{"formula": "amorphous InGaZnO4", "case": "O atom (bonded to 1 In, 1 Ga and 1 Zn; to 2 In, 1 Ga and 1 Zn without the defect; 3.79 Å from the defect) at interstitial H (charge +1; as a hydroxyl; nearest metals Zn at 2.5 Å, Ga at 2.5 Å, In at 2.6 Å, Zn at 2.6 Å and In at 2.9 Å)", "xc": "DFT (r2SCAN)", "remark": "not checked against measurements; a learned potential made the glass; includes a lasting rearrangement of the glass; without the cell's charged background, about 0.2 eV higher per unit of positive charge; with the core hole its sign may differ", "initial-state O 1s binding-energy shift (relative to its element's mean in the defect-free film) [eV]": -0.26, "initial-state O 1s binding-energy shift (relative to the same atom without the defect) [eV]": -0.16}